## NH* + * → H* + N* on Al/Rh-terminated RhAl(110), with * a surface site
r²SCAN+rVV10//rev-vdW-DF2 results
remark: the same calculation in rev-vdW-DF2 missed its lab check
activation barrier from the adsorbed reactant: 1.83 eV

## an adlayer of NH on Si-terminated tetragonal MoSi2(112), 1.24 nm² cell
RPBE//rev-vdW-DF2 results
remark: not checked against measurements
mean formation energy per adsorbate (0.8 per nm², against NH3(g) and H2(g)): -0.12 eV
mean formation energy per adsorbate (2.4 per nm², against NH3(g) and H2(g)): -0.11 eV
mean formation energy per adsorbate (4.8 per nm², against NH3(g) and H2(g)): -0.05 eV

## gas-phase dissociative electron attachment e⁻ + LaH(OMe)2 → La(OMe)2⁻ + H
CCSD(T)//ωB97X-D3(BJ) results
remark: not checked against measurements
thermochemical threshold energy at 0 K: 1.96 eV

## H$_{2}$O on the (0001) face of β-Si$_{3}$N$_{4}$ with surface densities of 6.0 nm⁻² Cl and 6.0 nm⁻² NH, coverage 0.67 per nm², reacted: split into OH (on Si) and HCl (with Cl from the surface, unbound), 1 O-H bond opened
HSE06-D3//r²SCAN+rVV10 results
remark: not checked against measurements; other products may be lower
reactive adsorption energy from the gas (negative if exothermic): -0.44 eV

## SiFI3 adspecies on the Si-terminated (011) surface of IrSi (cell axes b < a < c)
optB88-vdW//rev-vdW-DF2 results
remark: the same calculation in rev-vdW-DF2 missed its lab check on binding energies; some starts fell apart, so it may be short-lived
harmonic free energy of adsorption at 10 Pa (200 °C): 0.43 eV
harmonic free energy of adsorption at 10 Pa (300 °C): 0.69 eV
harmonic free energy of adsorption at 10 Pa (400 °C): 0.95 eV

## 4H-SiC [P63mc], C on Si's site next to Sc on Si's site, 4H polytype, charge 0, Cs symmetry, local vibrational mode: the highest of 4, mainly a stretch of C-C
RPBE at r²SCAN's lattice results
harmonic wavenumber: 1239 cm-1

## perovskite (SrTiO$_{3}$)_8 cell with Zn occupying 1 and Ta occupying 2 of the Ti positions, lowest-energy config. found, stress = 0, SG P1, pseudocubic a ≤ b ≤ c, single domain, 0 K, const. strain
LDA results
remark: the same calculation in r2SCAN+rVV10 missed its lab check; a very soft mode makes the permittivity uncertain along one axis; the cell is polar, so this may be a frozen ferroelectric's response; its symmetry isn't settled; omits the quantum motion that keeps real SrTiO3 non-polar
mean static permittivity: 121
static permittivity along a: 144
static permittivity along b: 135
static permittivity along c: 84.1

## hydroxylated monoclinic HfO2(-111), with 2.3 terminal OH and 2.3 bridging OH per nm², surface Hf atom (bonded to 7 O; 1.9 Å below the adsorbate-free surface's top heavy atom) beside reacted ClF3 (split into ClF2 (on Hf) and F (on Hf)), coverage 0.76 per nm²
HSE06 ΔSCF on r²SCAN+rVV10 geometries results
remark: its lab check passed, but had no case like this; its calibration, in a metal, may not carry over; other products may be lower; less sure for a transition metal in a compound
core-level Hf 4f7/2 binding energy (from the vacuum level of the adsorbate-free surface, calibrated to one measured line): 21.47 eV

## an adlayer of C6H6 on Mo/N-terminated β-Mo2N(001), 1.08 nm² cell
optB88-vdW//rev-vdW-DF2 results
remark: not checked against measurements; a forced packing, past saturation
mean adsorption energy per adsorbate (negative if bound) (4.6 per nm²): 0.17 eV

## gaseous WOCl4(NCMe), name: (acetonitrile)tetrachlorooxotungsten
binary-encounter-Bethe (BEB) theory on Hartree-Fock orbitals with an ωB97M-V threshold results
remark: not checked against measurements; Hartree-Fock's electronic state may differ from DFT's
total electron-impact ionization cross section at 12 eV: 0.203 Å²
total electron-impact ionization cross section at 15 eV: 2.18 Å²
total electron-impact ionization cross section at 20 eV: 7.19 Å²
total electron-impact ionization cross section at 30 eV: 14.6 Å²
total electron-impact ionization cross section at 50 eV: 21.1 Å²
total electron-impact ionization cross section at 70 eV: 22.6 Å²

## a-InGaZnO$_{4}$ (cooling rate 3 K/ps), O atom (bonded to 2 Ga and 1 Zn at 1.85 to 1.94 Å), pristine, quenched model 1
r²SCAN with semicore states results
remark: such values missed their lab check; a learned potential made the glass
quadrupole coupling C_Q of ¹⁷O: 5.44 MHz

## dissociative ionization of gaseous InH(NH$_{2}$) into In(NH$_{2}$) + H⁺ + 2 e⁻ by electron impact
B2GP-PLYP-D3(BJ)//ωB97X-D3(BJ) results
remark: not checked against measurements
thermochemical threshold energy at 0 K: 14.50 eV

## gas-phase dissociative electron attachment e⁻ + Se(vinyl)Cl → SeCl⁻ + C2H3
PBE0-D3(BJ)//ωB97X-D3(BJ) results
remark: not checked against measurements
thermochemical threshold energy at 0 K: 0.69 eV

## amorphous indium gallium zinc oxide with an atomic ratio of In:Ga:Zn = 4:1:1, O atom (bonded to 2 In, 1 Ga and 1 Zn at 2.05 to 2.17 Å), pristine, quenched model 1
LAK on r²SCAN geometries results
remark: such values missed their lab check; a learned potential made the glass
quadrupole coupling C_Q of ¹⁷O: -1.94 MHz

## amorphous In-Ga-Zn oxide (In:Ga:Zn = 1:3:2), Zn atom (bonded to 4 O; 3.54 Å from the defect) at an O vacancy (charge 0; the missing O was bonded to 1 In, 1 Ga and 2 Zn; nearest metals Ga at 1.5 Å, Zn at 1.5 Å, Zn at 2.3 Å, In at 2.7 Å and Ga at 3.4 Å)
r2SCAN results
remark: not checked against measurements; a learned potential made the glass; with the core hole its sign may differ
initial-state Zn 1s binding-energy shift (relative to its element's mean in the defect-free film): -0.06 eV
initial-state Zn 1s binding-energy shift (relative to the same atom without the defect): -0.06 eV

## Si (Fd-3m) with Bi on 1.85% of the Si sites (9.2×10²⁰ cm⁻³), periodic array of neutral dopants, at the undoped r2SCAN lattice, no spin-orbit coupling
r2SCAN results
remark: not checked against measurements
number of free electrons per dopant: 1